DFT results

Compound  Space group  Case  Theory  Remark  Result
La3RhAl3Sn2  P-62m  (10-10) surface, 19.3 Å film  DFT-r2SCAN  -  work function 3.05 eV
Hf2Zn2Ga  Cmmm  (110) surface, 12.0 Å film  HSE12+SOC  -  work function 3.77 eV
Ag5 Al1 Au2  Pbam  neutral Al_Ag (site 1 of 3), 32-site supercell  DFT-PBEsol  -  DOS within ~0.4 eV of EF 0.284 states/eV per atom
Au1 La2 Mg4 Ni1  Amm2  -  DFT-HSE06  -  DOS within ~0.2 eV of EF 0.424 states/eV per atom
Cr2 Nb1 Se6  C2/m  nanosheet, 1 monolayer  DFT-HSE06  doubtful: it includes the strain energy of another functional's geometry  formation enthalpy -0.74 eV/atom
VMn2As  Fm-3m  -  DFT-PBEsol  -  DOS within ~0.2 eV of EF 0.430 states/eV per atom; average Fermi velocity 2.098 10⁵ m/s; GH 105.5 GPa; isotropic Young's modulus in the Voigt–Reuss–Hill (VRH) scheme 279.3 GPa; C11 424.5 GPa; C12 183.2 GPa
wolframite-type MgWO₄  P2/c  Zr_W, on 1 of 4 sublattice sites  optB86b-vdW  -  total spin moment per cell 2 Bohr magnetons; largest atomic spin magnetic moment 0.504 Bohr magnetons
Nb1 Te4 Zr1  P3̄m1  neutral Te_Nb, 24-site supercell  r2SCAN+D3(BJ)  -  DOS within ~0.4 eV of EF 0.479 states/eV per atom
Al3 In1 P4  Pm  -  DFT-PBEsol  -  computed largest spacing between adjacent energy levels near the Fermi level 1.460 eV; computed HOMO-LUMO energy gap ΔEHL 1.460 eV
Ag1 Ga2 In2 Li2 Na1 S8  C2  -  PBEsol+D3(BJ)  doubtful: it includes the strain energy of another functional's geometry  formation enthalpy -0.89 eV/atom
WCr2  Fd-3m  neutral W vacancy, 24-atom cell  AM05  -  DOS within ~0.4 eV of EF 1.077 states/eV per atom
Ir1 Pt1 Si2 Zr2  Pmn2₁  neutral Zr_Ir, 24 atoms per supercell, pure elements as reference  PET-OMAD-S (machine-learned potential)  -  defect formation energy 2.13 eV